With r2SCAN+rVV10, we obtain for La$_{5}$Sb$_{2}$Te$_{2}$ (I4/mmm, #139) an E$_{form}$ of -1.53 eV atom⁻¹. Calculations on Ti9W2O24 (C2/m) with r2SCAN+U yield an E$_{form}$ of -3.04 eV atom⁻¹. Calculations on Nb$_{5}$V$_{7}$O$_{30}$ (P2, #3) with r2SCAN+rVV10 yield an E$_{form}$ of -2.70 eV atom⁻¹. Calculations on ordered Ga$_{0.25}$Al$_{0.75}$P (Pmn2$_{1}$, #31) with DFT (r2SCAN) yield an E$_{form}$ of -0.68 eV atom⁻¹. With DFT (r2SCAN), we obtain for Na3VO4 (Pmn21) an E$_{form}$ of -2.36 eV atom⁻¹. As measured, Na3VO4 (phase not stated) has a formation enthalpy of -1756 kJ/mol (298 K). Calculations on K$_{2}$Li$_{6}$CeO$_{6}$ (R-3, #148) with DFT (r2SCAN) yield an E$_{form}$ of -2.17 eV atom⁻¹. Calculations on RaSn$_{2}$O$_{5}$ (C2/c, #15) with hybrid DFT (HSE06) yield an E$_{form}$ of -1.97 eV atom⁻¹. Calculations on LiB$_{38}$N$_{38}$ (P-3, #147) with r2SCAN+rVV10 yield an E$_{form}$ of -1.37 eV atom⁻¹. With r2SCAN+rVV10, we obtain for MgRh$_{3}$Be (Pm-3m, #221) an E$_{form}$ of -0.06 eV atom⁻¹. With DFT (LDA), we obtain for Zr$_{2}$Os$_{3}$Ga (P6$_{3}$/mmc, #194) an E$_{form}$ of -0.37 eV atom⁻¹. Calculations on Sc$_{2}$GeTe (P4/nmm, #129) with DFT (r2SCAN) yield an E$_{form}$ of -1.09 eV atom⁻¹. Calculations on In$_{4}$ZrSe$_{6}$ (P-3m1, #164) with r2SCAN+rVV10 yield an E$_{form}$ of -0.89 eV atom⁻¹. Calculations on La10Mg4Sn5O30 (P-1) with DFT (r2SCAN) yield an E$_{form}$ of -2.93 eV atom⁻¹. With r2SCAN+U, we obtain for Ti11IrO24 (Pmmm) an E$_{form}$ of -3.09 eV atom⁻¹. Calculations on Ta$_{8}$Mo$_{4}$AsSe$_{23}$ (Cm, #8) with r2SCAN+rVV10 yield an E$_{form}$ of -0.84 eV atom⁻¹. With r2SCAN+rVV10, we obtain for Nb$_{3}$F$_{7}$ (Cmce, #64) an E$_{form}$ of -2.96 eV atom⁻¹.